First-principles data

crystal	system	method	remark	Bader charge of Ru (ground state) [e]	Bader charge of Ru (with the core hole, counting its charge) [e]
O(2×2)/Ru(0001) surface with hcp-site O at 1/4 ML coverage	surface Ru atom (bonded to H and 9 Ru, and to Si of the adsorbate; 1.1 Å below the adsorbate-free surface's top heavy atom) beside reacted SiH2I2 (split into HISi (on O and Ru), H (on Ru) and I (on Ru)), coverage 0.99 per nm²	r²SCAN on r²SCAN+rVV10 geometries	other products may be lower	-0.24	-0.53